crystal	symmetry	case	theory	remark	result
LiTl2SbCl6	C2/m	neutral Tl vacancy, 30-atom cell	r²SCAN+rVV10	-	net spin magnetic moment per cell 1 μB; maximum local spin moment 0.212 μB
Sn2VSe6	R-3	-	r2SCAN	not the ground state; doubtful: it includes the strain energy of another functional's geometry	heat of formation -0.5 eV atom⁻¹
CsC2N5	C2/c	(001) slab, 15.0 Å thick	LDA	-	EA 2.4 eV
Cr2Sr3O8	C2	(100) slab, 8.6 Å thick	PBEsol	-	average DOS within approximately ±0.2 eV of the Fermi level 0.563 states/eV per atom; spin polarisation of the electronic states near the Fermi level 99.65 %; maximum local spin moment 1.116 μB
RuTa2N3	P-62m	(10-10) slab, 13.3 Å thick	r2SCAN	-	specific surface energy 3.2 J m-2
RhAgF5	C2/c	neutral F vacancy (site 3 of 3), 28 atoms/cell	HSE06	-	average DOS within approximately ±0.4 eV of the Fermi level 0.118 states/eV per atom; spin polarisation of the electronic states near the Fermi level -91.75 %; net spin magnetic moment per cell 3 μB; maximum local spin moment 0.594 μB
MnNbLaGe2	I-4m2	-	r2SCAN	-	magnetic moment 0.5 μB per atom
NiZnMg2O4	Cmmm	-	LDA	not the ground state	magnetic moment 0.2 μB per atom